Formula, Symmetry, System, Functional, Result
zirconium trisulfide (ZrS₃), #11, valence-band holes, r²SCAN with spin–orbit coupling, 300 K Seebeck coefficient when doped to 1e+18 carriers per cubic centimeter 607 μV K⁻¹; 300 K Seebeck coefficient when doped to 1e+19 carriers per cubic centimeter 410 μV K⁻¹; 300 K Seebeck coefficient when doped to 1e+20 carriers per cubic centimeter 226 μV K⁻¹; 300 K Seebeck coefficient when doped to 1e+21 carriers per cubic centimeter 92 μV K⁻¹
LiNiH3, Pm-3m, holes, HSE06 with spin–orbit coupling, 300 K Seebeck coefficient when doped to 1e+18 carriers per cubic centimeter -4 μV K⁻¹; 300 K Seebeck coefficient when doped to 1e+19 carriers per cubic centimeter -4 μV K⁻¹; 300 K Seebeck coefficient when doped to 1e+20 carriers per cubic centimeter -4 μV K⁻¹; 300 K Seebeck coefficient when doped to 1e+21 carriers per cubic centimeter 1 μV K⁻¹
AlBiAg₂S₄, #31, -, r2SCAN meta-GGA, largest component of the Pockels tensor 5.51 pm/V; maximum n³r 111 pm/V; highest n³r normalized by the relative permittivity in the field direction 6.13 pm/V
Ruddlesden-Popper bilayer calcium ruthenate, -, -, r2SCAN meta-GGA, average on-site IFC (Ca) 121 N/m; average on-site IFC (Ru) 443 N/m; average on-site IFC (O) 162 N/m
P₂S₇, #2, at 300 K, r²SCAN+rVV10, "median group velocity of heat-carrying phonons along the direction of highest thermal conductivity 1.3 km s⁻¹; median phonon lifetime (heat-carrying modes, κ_max direction) 5.2 ps"
manganese tungstate (MnWO₄), #13, at 300 K, r²SCAN+U, force from third-order IFCs as % of that from second-order IFCs at classical thermal displacements 15; percentage of the inverse lifetime of heat-carrying phonons due to four-phonon collisions 5; off-diagonal contribution to lattice thermal conductivity in percent 5
lithium orthogermanate (Li₄GeO₄), #63, at 300 K, r2SCAN meta-GGA, force from third-order IFCs as % of that from second-order IFCs at classical thermal displacements 20; percentage of the inverse lifetime of heat-carrying phonons due to four-phonon collisions 5; off-diagonal contribution to lattice thermal conductivity in percent 6
tricadmium silicate (Cd₃SiO₅), #129, mobile electrons, r²SCAN with spin–orbit coupling, 900 K Seebeck coefficient when doped to 1e+18 carriers per cubic centimeter -475 μV K⁻¹; 900 K Seebeck coefficient when doped to 1e+19 carriers per cubic centimeter -280 μV K⁻¹; 900 K Seebeck coefficient when doped to 1e+20 carriers per cubic centimeter -113 μV K⁻¹
perovskite VSrO₃, -, "inner-shell 2p electrons of V atoms, reference: vanadium, in space group 229", r2SCAN meta-GGA, binding energy with respect to E_F 514.57 eV; core-level binding energy shift 2.47 eV; ΔBE (initial-state contribution) 2.41 eV; final-state contribution to the CLS 0.05 eV
Zn₃Sr₂O₅, #71, -, r2SCAN meta-GGA, energy above the hull (EAH) 82 meV/atom; cohesive energy 4.32 eV per atom; D_calc 5.80 g/cc
AlAgGeO₄, #82, -, r2SCAN meta-GGA, electron polaron coupling constant α 1.98; E_b (electron polaron) 105 meV; electron polaron mass 0.59 m₀; hole Fröhlich coupling constant 6.99; averaged LO-phonon energy E_LO 52 meV
CsScSe₂O₆, #62, -, r2SCAN meta-GGA, frequency of the most intense IR-active phonon 698 cm^-1; integrated IR intensity (strongest peak) 1549 km/mol; summed IR intensity ΣI_IR 7328 km/mol; highest polar LO phonon frequency 893 cm^-1
V₃Ti₂C₄, #12, -, r2SCAN meta-GGA, SC transition temperature (mu star = 0.10) 1.9 K; SC transition temperature (mu star = 0.16) 0.30 K
MoW₇, #166, -, r2SCAN meta-GGA, one-dimensional rms displacement of W atoms at 0 K 0.025 Å; one-dimensional rms displacement of Mo atoms at 0 K 0.029 Å
InMnBiO₆, #163, -, r²SCAN+U, "square root of the c-axis mean-square displacement (MSD) of O at 298 K 0.081 Å; root mean square atomic displacement (O, ⊥ c, 298 K) 0.075 Å"
B19 IrW, -, -, r2SCAN meta-GGA, bulk resistivity at room temperature 12.0 μΩ cm